Calculations on the gas-phase dissociative electron attachment e⁻ + SnMe3(SiH3) → SnMe2(SiH3) + CH3⁻ with PBE0-D3(BJ)//ωB97X-D3(BJ) (remark: not checked against measurements) yield a thermodynamic threshold (T = 0 K) of 2.88 eV.
Calculations on a Ga atom (bonded to 4 O; 2.98 Å from the defect) at an O vacancy holding two H (charge +2; as one H on metal and a hydroxyl; the missing O was bonded to 2 Ga and 1 Zn; nearest metals Ga at 1.8 Å, Ga at 1.9 Å, Zn at 2.5 Å, Zn at 3.9 Å and Ga at 3.9 Å) in amorphous form of InGaZnO4 with r2SCAN (remark: such values missed their lab check; a learned potential made the glass) yield a nuclear quadrupole coupling constant C_Q of ⁷¹Ga of -19.2 MHz and a η (EFG) of 0.66.
Calculations on a Fe_i center in α-quartz SiO2 (P3221, no. 154) (spin state with total moment 3 μB for defect charge -1 and 2 μB for defect charge -2, metastable form of the defect at charge -1) with DD-r2SCAN (remark: such values missed their lab check) yield a full width at half maximum of the emission band at 0 K for hole capture at charge -2 of 0.54 eV.
With r2SCAN+rVV10, we obtain for dicarbonyl(methylcyclopentadienyl)(nitrosyl)molybdenum adsorbed on a full inhibitor layer of acetylacetone (enol) (bound by Hacac → C5H7O2* + ½ H2; 3.4 per nm²), less one molecule per cell, on clean TiN(100) (slab cell with a surface area of 1.78 nm²) (remark: it binds more strongly between the inhibitors) a nearest-neighbour distance from the molecule's Mo to inhibitor H of 3.16 angstrom, a height of the precursor Mo atom above the topmost heavy atom of the undisturbed layer of 2.4 angstrom and a net Bader charge of the adsorbed molecule of -0.13 e.
With HISS, we obtain for a Lu_Hf center in polar orthorhombic HfO2 (Pca21, no. 29) (μ_tot(q = +1) = 2 μB, μ_tot(q = 0) = 1 μB) (remark: the same atoms are lower as another defect; such values missed their lab check) a Franck–Condon relaxation energy in charge state +1 after a vertical transition from charge state 0 of 1.18 eV, a Huang–Rhys factor on the q = +1 potential energy surface, starting from the q = 0 structure of 37, an effective phonon frequency ħΩ for charge state +1 in the +1/0 configuration coordinate diagram of 26 meV, a Franck–Condon relaxation energy in charge state 0 after a vertical transition from charge state +1 of 1.42 eV, a Huang–Rhys factor on the q = 0 potential energy surface, starting from the q = +1 structure of 43 and an effective phonon frequency ħΩ for charge state 0 in the +1/0 configuration coordinate diagram of 28 meV.
Calculations on a pair of neutral Zr and Re atoms in vacuum (lowest-lying state found, measured from the free-atom dissociation limit) with scalar-relativistic MP2 (remark: not checked against measurements; lacks spin-orbit coupling, which matters here; less sure, as one determinant describes the pair poorly) yield a two-body interaction energy at 2 Å separation of -3.186 eV.
Calculations on Sn on Sb's site at the antiphase boundary on (110) in GaSb (F-43m) (charge -1) with PBEsol on rescaled r2SCAN geometries (VASP) (remark: not checked against measurements) yield an E_seg at the site nearest the fault plane, negative for binding of -0.192 eV.
With RPBE//rev-vdW-DF2, we obtain for the O2 adsorbate on Ir(111) precovered with ethylcyclopentadienyl at an areal density of 1.9 nm⁻² (lateral cell area: 1.61 nm²) (remark: the same calculation in rev-vdW-DF2 missed its lab check on clean surfaces; the clean surface's cell may differ in width) an adsorption energy difference from the bare surface (positive if weaker) of -0.18 eV.
Calculations on rutile TiO2 with 6 Hf for Ti in 8 formula units (one quasi-random cell, stress-free, space group Cm) with r2SCAN+rVV10 (remark: not checked against measurements) yield a fractional contribution of oxygen to the valence band edge of 0.99, a proportion of the conduction band edge derived from titanium states of 0.85, a proportion of the conduction band edge derived from oxygen states of 0.09 and a proportion of the conduction band edge derived from hafnium states of 0.06.
With r2SCAN, we obtain for an In atom (bonded to 6 O; 2.56 Å from the defect) at interstitial H (charge -1; as a hydroxyl; nearest metals In at 2.6 Å, Zn at 2.6 Å, In at 2.7 Å, In at 2.8 Å and Zn at 2.9 Å) in amorphous phase of In-Ga-Zn-O with 10:1:1 cation stoichiometry (remark: such values missed their lab check, which had only other elements; a learned potential made the glass; it may ionize in a larger cell; metals trap two of the electrons, and in HSE06 such forms are almost never as stable as charge +1) a ¹¹⁵In NMR quadrupolar coupling parameter C_Q of 138 MHz and a η (EFG) of 0.82.
With r2SCAN-D4/SMD//B3LYP-D4, we obtain for the oxidation of the SiGe model compound SiH2(GeH3)–H at the Si–H bond with HO2⁻ in aqueous solution (reactants plus 3 explicit H2O, etchant conc. 1 M, multistep oxidative route) (remark: this method missed its lab check; the change with temperature is unreliable) a log10 of the reaction rate per bond in 1/s from the Eyring equation at 80 °C with 1 M etchant of 5.9.
With rev-vdW-DF2, we obtain for CH3CH(C)NC(CH3)NCH(CH)CH3* → CH3CH(CH)NC(CH3)N* + CH3CHC* on Co(0001) a breaking C-N bond distance at the TS of 2.01 angstrom, a magnitude of the imaginary frequency at the transition state in the rigid-slab approximation of 360 cm-1, a q_Bader(ads) at the TS of -1.60 e and a ZPVE correction to the forward barrier height of -0.11 eV.